Calculated properties

| compound | symmetry | case | functional | shift of ³¹P [ppm] |
|---|---|---|---|---|
| tetragonal Be₄P₂S | I4̄m2, No. 119 | element: P | an NMR calculation (GIPAW in r²SCAN-L, calibrated on measured shifts) | -451 |